HfTaS2Se2, sheet by LDA -> D(E) averaged from about 0.2 eV below to about 0.2 eV above E_F 0.321 states/eV per atom
orthorhombic Pb2NiBa (Cmcm, #63), -0.5% axial strain in the [100] direction by HSE03 -> D(E) averaged from about 0.2 eV below to about 0.2 eV above E_F 0.546 states/eV per atom, strain-induced change in total energy 0.099 meV atom⁻¹, σ_uniaxial (tensile > 0) -0.273 GPa
tetragonal Ni2NbZrSi4 (P4mm, #99) by LDA -> D(E) averaged from about 0.2 eV below to about 0.2 eV above E_F 0.700 states/eV per atom
CuMo8 (I4/mmm), +1.5% uniaxial strain along [110], other dimensions held by PBEsol -> D(E) averaged from about 0.2 eV below to about 0.2 eV above E_F 0.791 states/eV per atom, strain-induced change in total energy 3.712 meV atom⁻¹, σ_uniaxial (tensile > 0) 5.224 GPa
hexagonal Ti2S (P6_3/mmc, #194), constrained to the Hf2S lattice by LDA -> D(E) averaged from about 0.2 eV below to about 0.2 eV above E_F 0.954 states/eV per atom
hexagonal Ni3CaSi2 (P6/mmm, #191), biaxially strained by +2% in the (10-10) plane, cell otherwise fixed by r²SCAN -> D(E) averaged from about 0.2 eV below to about 0.2 eV above E_F 0.616 states/eV per atom, strain-induced change in total energy 11.44 meV atom⁻¹, ⟨σ_∥⟩ (tension positive) 6.533 GPa
rhombohedral AlW6Ta (R-3m, #166) by optB88-vdW -> D(E) averaged from about 0.2 eV below to about 0.2 eV above E_F 0.637 states/eV per atom
cubic LaPo (Fm-3m, #225) by TM -> D(E) averaged from about 0.2 eV below to about 0.2 eV above E_F 0.727 states/eV per atom, Fermi velocity averaged over the Fermi surface 6.389 10⁵ m/s
monoclinic Mo5Cr2 (C2/m, #12) by r²SCAN+rVV10 -> D(E) averaged from about 0.2 eV below to about 0.2 eV above E_F 0.611 states/eV per atom
TiV3C3 (R3m) by PBEsol -> D(E) averaged from about 0.2 eV below to about 0.2 eV above E_F 0.703 states/eV per atom
orthorhombic Cu2Ru (Cmcm, #63) by r²SCAN -> D(E) averaged from about 0.2 eV below to about 0.2 eV above E_F 0.935 states/eV per atom, Hill-averaged shear modulus G_H 57.61 GPa, E_Hill 157.4 GPa, VRH Poisson's ratio 0.366, longitudinal sound velocity v_l (polycrystalline) 5.174 km s⁻¹, S-wave velocity of the polycrystalline material 2.379 km s⁻¹
Ta2Rh2In (I4/mmm) by r²SCAN -> D(E) averaged from about 0.2 eV below to about 0.2 eV above E_F 0.682 states/eV per atom
monoclinic NiPd2ZrSi4 (Pm, #6), biaxially strained by +2.25% in the (100) plane, cell otherwise fixed by MS-B86bl -> D(E) averaged from about 0.2 eV below to about 0.2 eV above E_F 0.448 states/eV per atom
TaNi3 (Pm-3m) by LDA -> D(E) averaged from about 0.2 eV below to about 0.2 eV above E_F 1.999 states/eV per atom, Fermi velocity averaged over the Fermi surface 1.388 10⁵ m/s
hexagonal BiTi (P6_3/mmc, #194), relaxed from P63/mmc by optB88-vdW -> D(E) averaged from about 0.2 eV below to about 0.2 eV above E_F 0.974 states/eV per atom
L12 Ir3Ti, P = 2 GPa by LDA -> D(E) averaged from about 0.2 eV below to about 0.2 eV above E_F 0.654 states/eV per atom, Fermi velocity averaged over the Fermi surface 5.083 10⁵ m/s, Hill-averaged shear modulus G_H 198.5 GPa, E_Hill 501.5 GPa, C11 520.8 GPa, C12 268.7 GPa
orthorhombic Mo3W2Ta3 (Imm2, #44), (010) in-plane biaxial strain of -0.5% by PBEsol -> D(E) averaged from about 0.2 eV below to about 0.2 eV above E_F 0.514 states/eV per atom, strain-induced change in total energy 1.103 meV atom⁻¹, ⟨σ_∥⟩ (tension positive) -2.113 GPa
Zr2MoGa2 (P4/mbm) by PBEsol -> D(E) averaged from about 0.2 eV below to about 0.2 eV above E_F 0.625 states/eV per atom
UFe2Ge2 (I4/mmm) by optPBE-vdW -> D(E) averaged from about 0.2 eV below to about 0.2 eV above E_F 1.040 states/eV per atom, near-E_F spin polarization 38.41 %, maximum spin magnetic moment on a single atom 1.583 Bohr magnetons
ScP (Pm-3m) by HSE06 -> D(E) averaged from about 0.2 eV below to about 0.2 eV above E_F 0.288 states/eV per atom
tetragonal Al3MgBa (I-4m2, #119) by LDA -> D(E) averaged from about 0.2 eV below to about 0.2 eV above E_F 0.354 states/eV per atom
NbRu4Al3 (Cmmm), +1.6% biaxial strain in the (100) plane by LDA (VWN) -> D(E) averaged from about 0.2 eV below to about 0.2 eV above E_F 0.504 states/eV per atom
trigonal CMn2 (P-3m1, #164) by PBEsol -> D(E) averaged from about 0.2 eV below to about 0.2 eV above E_F 0.997 states/eV per atom, Fermi velocity averaged over the Fermi surface 2.339 10⁵ m/s, near-E_F spin polarization 37.87 %, Hill-averaged shear modulus G_H 90.85 GPa, E_Hill 236.1 GPa, C11 356.8 GPa
HfRh4In2Si (P4/mmm) by r²SCAN-L -> D(E) averaged from about 0.2 eV below to about 0.2 eV above E_F 0.483 states/eV per atom
rhombohedral CuSe (R3m, #160) by rMGGAC -> D(E) averaged from about 0.2 eV below to about 0.2 eV above E_F 0.776 states/eV per atom
tetragonal NiPtFeTi (P4mm, #99), constrained to the MnFePtNi lattice by WC -> D(E) averaged from about 0.2 eV below to about 0.2 eV above E_F 1.182 states/eV per atom, Fermi velocity averaged over the Fermi surface 2.380 10⁵ m/s, near-E_F spin polarization -58.96 %, maximum spin magnetic moment on a single atom 2.819 Bohr magnetons
PdAu2 (C2/m), -1.2% uniaxial strain along [010] by r²SCAN -> D(E) averaged from about 0.2 eV below to about 0.2 eV above E_F 0.330 states/eV per atom, σ_uniaxial (tensile > 0) -0.685 GPa
orthorhombic W3Ti2Ta3 (Immm, #71), +1.6% axial strain in the [001] direction by HSE06 -> D(E) averaged from about 0.2 eV below to about 0.2 eV above E_F 0.657 states/eV per atom, strain-induced change in total energy 2.932 meV atom⁻¹, σ_uniaxial (tensile > 0) 3.480 GPa
Ir2GaB (Cmcm) by vdW-DF-C09 -> D(E) averaged from about 0.2 eV below to about 0.2 eV above E_F 0.283 states/eV per atom
tetragonal WSi (P4/nmm, #129) by rVV10 -> D(E) averaged from about 0.2 eV below to about 0.2 eV above E_F 0.243 states/eV per atom, Fermi velocity averaged over the Fermi surface 4.727 10⁵ m/s
tetragonal Co6VGe (P4/mmm, #123) by r²SCAN (remark: doubtful) -> D(E) averaged from about 0.2 eV below to about 0.2 eV above E_F 0.991 states/eV per atom, near-E_F spin polarization -41.90 %, maximum spin magnetic moment on a single atom 1.793 Bohr magnetons
orthorhombic NiCoHfSi2 (Cccm, #66) by r²SCAN -> D(E) averaged from about 0.2 eV below to about 0.2 eV above E_F 0.520 states/eV per atom